Computed values

When the (Ag_Zn–Li_i) defect complex in wurtzite zinc monoxide (charge 0, Cs symmetry, local vibrational mode: the 2nd highest of 6) is calculated with HSE06 at r2SCAN's lattice (remark: its lab check passed, but had no case like this; may lie within the host's longitudinal optical band), the harmonic wavenumber is 619 cm-1. We ran r2SCAN+rVV10 on the band of the antisymmetric C-H stretch of CH3 bonded to N (the higher in wavenumber of 2 such; one mode per cell) at the reacting site after the step SiMe3(NMe2) → SiMe3* + NMe2* on siloxane-terminated α-quartz SiO2(0001) (1.4 nm² cell) (remark: such values missed their lab check in r2SCAN+rVV10; the product may have lower forms) and found that its harmonic wavenumber is 3137 cm-1, its anharmonic wavenumber (Morse estimate) is 3011 cm-1 and its harmonic wavenumber with D in place of H is 2321 cm-1.